Calculated properties

LAK on r2SCAN geometries predicts that a Ga atom (bonded to 4 O at 1.82 to 1.85 Å) in a-Ga2O3 (undefected host, quenched structure no. 3) (remark: such values missed their lab check; a learned potential made the glass; the sign means little, as η is near 1) has a C_Q (e²qQ/h) of ⁷¹Ga of -2.9 MHz.

LAK on r2SCAN geometries predicts that a Ga atom (bonded to 4 O at 1.79 to 1.89 Å) in amorphous InGaZnO4 with a low mass density of 5.24 g cm⁻³ (undefected host, quenched structure no. 8) (remark: such values missed their lab check; a learned potential made the glass) has a C_Q (e²qQ/h) of ⁷¹Ga of 18.4 MHz.